Formula, Case, Theory, Remark, Energetically favored charge state across the whole 4H-SiC bandgap [e]
a regular O atom (as a self-trapping site) near the interface of SiO2 on the polar faces of 4H-SiC, "1.0 Å into the amorphous SiO2 from interface 1, the Si face, (0001), of 4H-SiC against SiO2, at a site bonded to 2 Si", TASK, one site in one model; shallow levels aren't counted, 0.00